Calculated properties

formula & symmetry & case & functional & remark & result \\
\hline
L12 Co$_3$Ta & - & - & DFT (LDA) & - & electronic DOS in a window of about ±0.2 eV centered on the Fermi energy 0.995 states/eV per atom; average band velocity magnitude at E$_F$ 2.633 10⁵ m/s \\
Al$_3$NbRu$_2$ & P4/mmm, No. 123 & - & DFT (PBEsol) & - & electronic DOS in a window of about ±0.2 eV centered on the Fermi energy 0.742 states/eV per atom \\
ZrTi5AlP2 & Amm2 & on the lattice of ZrTi5AlAs2 & hybrid DFT (HSE06) & - & electronic DOS in a window of about ±0.2 eV centered on the Fermi energy 0.313 states/eV per atom \\
AgSe & I4/m & +1.2% uniaxial strain along [001] & hybrid DFT (HSE06) & - & electronic DOS in a window of about ±0.2 eV centered on the Fermi energy 0.279 states/eV per atom \\
Mn3Co5 & Pmm2 & +4.5% biaxial strain in the (001) plane & DFT (PBEsol) & doubtful & electronic DOS in a window of about ±0.2 eV centered on the Fermi energy 1.373 states/eV per atom; spin polarization around the Fermi energy 11.59 %; maximum local spin moment 1.328 μB; energy difference ΔE with respect to the unstrained lattice 62.45 meV atom⁻¹; mean in-plane stress σ$_∥$ (positive = tensile) 18.45 GPa \\
YSc2InAs & No. 123 & - & DFT (PBEsol) & - & electronic DOS in a window of about ±0.2 eV centered on the Fermi energy 0.500 states/eV per atom \\
Cu$_5$Ir$_3$Rh & Imm2, No. 44 & - & DFT (PBEsol) & - & electronic DOS in a window of about ±0.2 eV centered on the Fermi energy 1.103 states/eV per atom \\
Nb$_2$PdS$_6$ & C2/m, No. 12 & +2.4% (010) biaxial strain, out-of-plane dimension fixed & vdW-DF2 & - & electronic DOS in a window of about ±0.2 eV centered on the Fermi energy 0.149 states/eV per atom; energy difference ΔE with respect to the unstrained lattice 7.461 meV atom⁻¹; mean in-plane stress σ$_∥$ (positive = tensile) 2.127 GPa \\
NiAuAgIn & F-43m & - & DFT (PBEsol) & - & electronic DOS in a window of about ±0.2 eV centered on the Fermi energy 0.433 states/eV per atom; average band velocity magnitude at E$_F$ 8.419 10⁵ m/s \\
Ce$_2$CuMnSi$_4$ & Amm2, No. 38 & - & DFT (PBEsol) & - & electronic DOS in a window of about ±0.2 eV centered on the Fermi energy 1.319 states/eV per atom; spin polarization around the Fermi energy -18.09 %; maximum local spin moment 1.123 μB \\
Cr$_8$Pt & I4/mmm, No. 139 & - & DFT (r2SCAN) & - & electronic DOS in a window of about ±0.2 eV centered on the Fermi energy 0.993 states/eV per atom; Voigt–Reuss–Hill shear modulus 102.6 GPa; E$_{Hill}$ 273.2 GPa; elastic modulus C$_{11}$ 405.4 GPa; elastic modulus C$_{12}$ 202.0 GPa; elastic modulus C$_{13}$ 196.5 GPa \\
CoSSeTi$_3$Zr$_3$ & P$\bar{6}$, No. 174 & - & HISS+SOC & - & electronic DOS in a window of about ±0.2 eV centered on the Fermi energy 0.372 states/eV per atom \\
CaBe2Ge2-type Ir$_2$Si$_2$Y & - & +1.2% uniaxial deformation along [001] & vdW-DF-C09 & - & electronic DOS in a window of about ±0.2 eV centered on the Fermi energy 0.521 states/eV per atom \\
Al$_4$ScV$_2$ & I4/mmm, No. 139 & at 8 GPa & DFT (LDA) & - & electronic DOS in a window of about ±0.2 eV centered on the Fermi energy 0.526 states/eV per atom \\
La2Ru3CoPb4 & P-4m2 & - & DFT (PBEsol) & - & electronic DOS in a window of about ±0.2 eV centered on the Fermi energy 0.653 states/eV per atom; Voigt–Reuss–Hill shear modulus 21.63 GPa; E$_{Hill}$ 60.32 GPa; elastic modulus C$_{11}$ 110.2 GPa; elastic modulus C$_{12}$ 89.07 GPa; elastic modulus C$_{13}$ 78.52 GPa \\
CCrMoSi$_2$Y$_2$ & Cm, No. 8 & - & DFT (PBEsol) & - & electronic DOS in a window of about ±0.2 eV centered on the Fermi energy 0.346 states/eV per atom \\
Al$_3$Co$_2$Cu$_2$ & C2/m, No. 12 & - & PBEsol+SOC & - & electronic DOS in a window of about ±0.2 eV centered on the Fermi energy 0.627 states/eV per atom \\
CdRuNi2C & P4/mmm & - & WC & - & electronic DOS in a window of about ±0.2 eV centered on the Fermi energy 0.442 states/eV per atom \\
Al$_3$Rh$_2$ & I4/mmm, No. 139 & - & LAK & - & electronic DOS in a window of about ±0.2 eV centered on the Fermi energy 0.571 states/eV per atom \\
Re$_4$SiV$_3$ & Pmmm, No. 47 & fixed V$_3$Mn$_4$Si cell & SOGGA & - & electronic DOS in a window of about ±0.2 eV centered on the Fermi energy 0.526 states/eV per atom \\
Ti3CrCN & Amm2 & with the lattice vectors of Ti3MoCN & hybrid DFT (HSE06) & - & electronic DOS in a window of about ±0.2 eV centered on the Fermi energy 0.286 states/eV per atom; spin polarization around the Fermi energy -30.02 %; maximum local spin moment 2.156 μB \\
PbPd$_7$ & Fm$\bar{3}$m, No. 225 & - & BEEF-vdW & - & electronic DOS in a window of about ±0.2 eV centered on the Fermi energy 1.361 states/eV per atom \\
alpha-tantalum hemicarbide & P$\bar{3}$m1, No. 164 & strained +1.12% in shear between [1$\bar{1}$00] and [0001] & DFT (LDA) & doubtful: the k-mesh, or the interpolation on it, may be too coarse & electronic DOS in a window of about ±0.2 eV centered on the Fermi energy 0.250 states/eV per atom \\
Sb$_3$Se$_4$ & R$\bar{3}$m, No. 166 & -3.6% uniaxial deformation along [11$\bar{2}$0] & rev-vdW-DF2 & - & electronic DOS in a window of about ±0.2 eV centered on the Fermi energy 0.413 states/eV per atom; energy difference ΔE with respect to the unstrained lattice -0.494 meV atom⁻¹; stress along the uniaxial loading direction (positive for tension) 0.155 GPa \\
SSe$_5$Ti$_2$V & P3m1, No. 156 & strained +4.5% in shear between [11$\bar{2}$0] and [1$\bar{1}$00] & OFR2 & - & electronic DOS in a window of about ±0.2 eV centered on the Fermi energy 0.343 states/eV per atom; spin polarization around the Fermi energy 36.95 %; maximum local spin moment 1.246 μB \\
FeSnSi2 & Cmcm & - & DFT (PBEsol) & - & electronic DOS in a window of about ±0.2 eV centered on the Fermi energy 0.448 states/eV per atom \\
C$_4$CrHfNb$_2$ & C2/m, No. 12 & - & DFT (PBEsol) & - & electronic DOS in a window of about ±0.2 eV centered on the Fermi energy 0.378 states/eV per atom; spin polarization around the Fermi energy 11.72 %; maximum local spin moment 1.706 μB \\
LiO$_6$Pb$_2$Ti & R3, No. 146 & +3% uniaxial deformation along [1$\bar{1}$00] & BLYP & - & electronic DOS in a window of about ±0.2 eV centered on the Fermi energy 0.296 states/eV per atom \\
PtSnTe$_4$ & C2/m, No. 12 & - & rev-vdW-DF2 & - & electronic DOS in a window of about ±0.2 eV centered on the Fermi energy 0.285 states/eV per atom \\
CoHf$_6$Te$_2$ & P$\bar{6}$2m, No. 189 & fixed Hf$_6$CoSe$_2$ cell & WC & - & electronic DOS in a window of about ±0.2 eV centered on the Fermi energy 0.522 states/eV per atom \\
monoclinic CoGe & C2/m & - & DFT (PBEsol) & - & electronic DOS in a window of about ±0.2 eV centered on the Fermi energy 0.571 states/eV per atom \\
AlNi$_3$Pd$_2$ & C2/m, No. 12 & - & DFT (PBEsol) & - & electronic DOS in a window of about ±0.2 eV centered on the Fermi energy 1.107 states/eV per atom \\